[r²SCAN] Sn₃Rh₇ (No. 12): average Bader charge of Rh = -0.36 e, average Bader charge of Sn = 0.84 e
[r²SCAN] ZrZnBi₂O₆ (No. 146): electron DOS effective mass = 1.5 mₑ, effective density of states in the conduction band at 300 K = 4.5e+19 cm⁻³, energy separation to the next conduction band = 0.88 eV, hole effective mass = 2.3 mₑ, hole DOS mass mdh = 9.4 mₑ, effective density of states for holes at T = 300 K = 7.2e+20 cm⁻³